Computed values

According to B2GP-PLYP-D3(BJ)//ωB97X-D3(BJ), gaseous SnMe (name: methyltin) (remark: not checked against measurements) has a VIE of 6.74 eV, an ionization energy (adiabatic) of 6.72 eV, a vertical first electron affinity of 0.79 eV, an adiabatic EA of 0.84 eV and a vertical detachment energy of the anion of 0.86 eV.
According to transition-state theory on RPBE//r2SCAN+rVV10, the reaction O-SiMe3* + SiH2Cl2 → O-SiH2Cl* + SiMe3Cl (inhibitor's displacement; following O-H* + SiMe3(NMe2) → O-SiMe3* + HNMe2; the grafted Si is bonded to one O of the surface) on α-cristobalite SiO2(101) with 4.9 single silanols per nm² (1.63 nm² cell) (remark: not checked against measurements) has a log10 r (r in s⁻¹ per free site), from the gas phase at 1 Torr and 100 °C of -41.8, a log10 r (r in s⁻¹ per free site), from the gas phase at 1 Torr and 200 °C of -33.1, a log10 r (r in s⁻¹ per free site), from the gas phase at 1 Torr and 300 °C of -27.4 and a log10 r (r in s⁻¹ per free site), from the gas phase at 1 Torr and 400 °C of -23.4.
According to B2GP-PLYP-D3(BJ)//ωB97X-D3(BJ), the gas-phase ion-pair formation e⁻ + HN3 → NNN⁺ + H⁻ + e⁻ (parent molecule: hydrazoic acid) (remark: not checked against measurements; spin-contaminated) has a thermodynamic energy threshold E_thr at 0 K of 14.52 eV.
According to ωB97M-V/SMD//B3LYP-D4, the first transition state in the aqueous cleavage of the Ti-N bond of Ti(OH)3-NHTi(OH)3 (a cluster model of the oxidised surface of a nitride of Ti) by H2O2 (keeping its O-O bond) (3 further explicit waters, etchant at 1 mol/L, a path on which the metal first binds the new group; at this point: Ti-O forms) has a bond order (Wiberg) of the Ti–N linkage to the departing fragment of 0.53, an intrinsic atomic orbital (IAO) charge on the Ti center of 1.50 e, an intrinsic atomic orbital (IAO) charge of the departing nitrogen of -0.93 e and a Wiberg bond index (WBI) for the incipient Ti–O bond of 0.06.
According to RPBE//rev-vdW-DF2, adsorbed NH3 + adsorbed Cl → adsorbed NH2 + adsorbed HCl on Si-terminated TaSi2(10-12) (remark: not checked against measurements) has a ΔE of reaction with adsorbates at infinite separation of 0.63 eV.
At the r2SCAN ΔSCF on r2SCAN+rVV10 geometries level, a surface Cu atom (bonded to 9 Cu, and to Cl and Ta of the adsorbate; 0.1 Å above the adsorbate-free surface's top heavy atom) beside intact adsorbed TaCl5 on clean Cu(111) surface (coverage 1.14 per nm²) (remark: its lab check passed, but had no case like this) shows a Cu 2p3/2 core-level binding energy relative to E_F (calibrated against one experimental peak) of 932.79 eV, a Cu 2p3/2 binding energy shift relative to the substrate peak of -0.01 eV, an initial-state component of the Cu 2p3/2 binding energy shift with respect to the substrate line of 0.01 eV and a ΔBE_final(Cu 2p3/2) vs. substrate peak of -0.02 eV.
According to HSE06 band edges on the r2SCAN+rVV10 line-up, a short-circuited TiN(111)/Hf0.5Zr0.5O2(001)/TiN(111) capacitor with a polar Pca2_1 film and Ti-terminated electrodes (8 cation planes thick, ordered alloy, rock-salt TiN strained to fit the film, abrupt single-domain model, polarization counted from cubic fluorite, with 1 O added for each outermost cation at its top interface, polarized away from the top interface) (remark: this method missed its lab check; the film became distorted at an interface) has an electron SBH at the interface on the tail side of the polarization vector of 1.88 eV, a Schottky barrier for electrons Φ_Bn (P toward the contact) of 0.89 eV, a hole Schottky barrier height with polarization pointing away from the interface of 3.84 eV and a p-type SBH (polarization into the interface) of 4.83 eV.
At the transition-state theory on optB88-vdW//r2SCAN+rVV10 level, the reaction Hf(NMe2)4 → C8H23HfN4* + H* (by C-H scission; Hf(NMe2)4 = tetrakis(dimethylamido)hafnium) at a full inhibitor layer of trichloro(propyl)silane (bound by Si(nPr)Cl3 → SiC3H7Cl* + 2 Cl*; 1.3 per nm²) on clean Ru(0001) surface (1.57 nm² cell, gas at 10 Pa) (remark: not checked against measurements; with estimated vibrations) shows an Arrhenius E_a of the reaction from the adsorbed state at 250 °C of 0.50 eV, a common logarithm of the forward reaction rate coefficient (per second, from the adsorbed state) at 250 °C of 8.2, a log10 k_r (reverse reaction, k_r in s⁻¹) at 250 °C of 5.8 and a log10 of the reactive sticking coefficient at 250 °C of -0.1.
At the B2GP-PLYP-D3(BJ)//ωB97X-D3(BJ) level, the gas-phase ion-pair formation e⁻ + GeCl4(NMe3) → GeCl3(NMe3)⁺ + Cl⁻ + e⁻ (remark: not checked against measurements) shows a thermodynamic energy threshold E_thr at 0 K of 5.52 eV.
At the hybrid DFT (HSE06) level, interstitial H in cubic Y2O3 (Ia-3) (in its lowest form at each charge) (remark: not checked against measurements) shows a lowest principal elastic dipole moment at charge +1 and E_F = E_v (positive sign: defect expands the lattice) of 0.2 eV, a P_2 (principal elastic dipole components ordered P_1 ≤ P_2 ≤ P_3, positive = expansive), q = +1, E_F = E_VBM of 2.4 eV and a largest eigenvalue of the defect force-dipole tensor at charge +1, with the Fermi level at the valence band edge (positive when the defect expands the lattice) of 4.8 eV.
At the ωB97M-V/C-PCM//B3LYP-D4 level, the reaction NH2OH + Ge(OH)2(GeH3)2 → Ge(OH)2(GeH3)(ONH2) + GeH4 in aqueous solution (undissociated molecules at 1 mol/L in pure water, no explicit solvent) (remark: checked against only a few measurements) shows a Δ_rG(25 °C) of -19.6 kJ/mol.
According to PBEsol + transition-state theory with r2SCAN vibrations, Hf2Si (I4/mcm) (0.2 at.% excess Hf) (remark: the same calculation in r2SCAN missed its lab check on diffusion in compounds; a lower path may exist) has a local Arrhenius slope −k_B ∂ln D/∂(1/T) at 300 °C for net-transport, non-tracer D of whole formula units within the basal plane of 6.12 eV, a lg(D_⊥c/(cm²/s)) for net, non-tracer transport of complete formula units, T = 100 °C of -83.2, a lg(D_⊥c/(cm²/s)) for net, non-tracer transport of complete formula units, T = 300 °C of -54.3 and a lg(D_⊥c/(cm²/s)) for net, non-tracer transport of complete formula units, T = 400 °C of -46.3.
At the HSE06 on r2SCAN+rVV10 geometries level, HfO2 in the polar orthorhombic Pca2_1 phase ((111) film at +1% biaxial strain, uniform polarization reversal with the polar and spacer layers swapping roles) (remark: not checked against measurements; may be too low, as this method's own top may lie elsewhere) shows a polarization reversal barrier of 43.3 meV per formula unit.
At the transition-state theory on RPBE//r2SCAN+rVV10 level, the reaction Be (adatom) + Ga (top layer) → Be (top layer) + Ga (adatom) (an adatom's exchange into the top layer) on clean GaN(10-10) (1.32 nm² cell) (remark: not checked against measurements) shows a decadic logarithm of the kinetic constant for passing over the barrier, k in s⁻¹, at 700 °C of 10.9, a decadic logarithm of the kinetic constant for passing over the barrier, k in s⁻¹, at 900 °C of 11.2 and a decadic logarithm of the kinetic constant for passing over the barrier, k in s⁻¹, at 1100 °C of 11.5.
At the HSE06-D3(BJ)//r2SCAN+rVV10 with a CCSD(T) cluster correction level, the reaction H(g) + Cl* → HCl(g) (abstraction by a radical) at a surface Si atom on Cl-terminated Si(001)-(2×1) with a subsurface Ge neighbour (one atom, just below the reaction site) (2.36 nm² cell) (remark: r2SCAN+rVV10 missed its lab check on barriers) shows an activation barrier relative to the adsorbed state of 0.53 eV, an E_TS relative to separated reactants of 0.51 eV, a ΔE‡_rev (adsorbed products) of 1.06 eV and an overall barrier height, largest energy difference between any state and a later, higher one, counting desorption of 0.53 eV.
At the DFT-LDA level, an SnS-type monolayer of GeS (at +4% biaxial strain, relaxed from a polar start) (remark: not checked against measurements) shows a VBM energy with the top-side vacuum level set to zero of -5.282 eV and a CB edge position vs. top vacuum level of -3.711 eV.